First-principles data

With DFT-HSE06, we obtain for K2TiH6 (space group P-62m) a lowest optical phonon frequency at Γ (imaginary shown as negative) of 82.94 cm^-1. With PET-OMat-S (machine-learned potential), we obtain for Nb5As2P3 (space group P-6m2) a lowest optical phonon frequency at Γ (imaginary shown as negative) of 89.88 cm^-1. Calculations on Mg2Hg5S7 (space group R3m) with MACE-MPA-0 (machine-learned potential) yield a lowest optical phonon frequency at Γ (imaginary shown as negative) of 16.80 cm^-1. Calculations on Cs4BeP2 (space group R-3m) with MACE-MPA-0 (machine-learned potential) yield a lowest optical phonon frequency at Γ (imaginary shown as negative) of 35.28 cm^-1.